Simulation summary

Q: What does r2SCAN meta-GGA give for Li2NbSbO6 (R3) (R3 order with 54% unlike pairs) (remark: doubtful: it includes the strain energy of another functional's geometry)?
A: The total energy minus that of the R3 configuration in which 46% of pairs are unlike is 13.44 meV atom⁻¹.